DFT results

Calculations on an O atom (bonded to 1 In, 1 Ga and 1 Zn; to 2 In, 1 Ga and 1 Zn without the defect; 1.85 Å from the defect) at interstitial H (charge +1; as a hydroxyl; nearest metals Zn at 2.4 Å, In at 2.5 Å, Zn at 2.8 Å, Zn at 2.9 Å and Ga at 3.2 Å) in low-density non-crystalline InGaZnO4 (mass density 4.75 g/cm³) with DFT-r2SCAN (remark: not checked against measurements; a learned potential made the glass; includes a lasting rearrangement of the glass; without the cell's charged background, about 0.2 eV higher per unit of positive charge; with the core hole its sign may differ) yield an O 1s binding energy shift in the initial-state approximation, relative to the O mean in the pristine film of 0.07 eV and a ΔEB(O 1s, initial state) with respect to the same site in the defect-free cell of -0.28 eV.